First-principles data

In2O3 with an amorphous structure, reaction In-O + HBr → In-Br + H-O of one molecule with one In-O bond, for one 2.06 Å In–O bond chosen for its low-energy transition state, attacked In coordinated by 5 O, leaving O by 3 In, In–O–In angles 119° and 122° to that bond | r2SCAN+rVV10 (remark: this method missed its lab check on reaction energies; a learned potential made the glass; other bonds change too; the search is unsure in glasses with a metal; the molecule falls apart with no barrier; the attacked bond doesn't fully break; includes a lasting rearrangement of the glass) | reaction energy (from the free gas and the empty glass, negative if favourable) 0.24 eV